First-principles data

crystal; space group; theory; remark; mixing enthalpy with respect to P1 K2Ag2TiS4 and P1 K2Li2TiS4 [meV/atom]
K2LiAgTiS4; P1; mBEEF; doubtful: it includes the strain energy of another functional's geometry; 9.186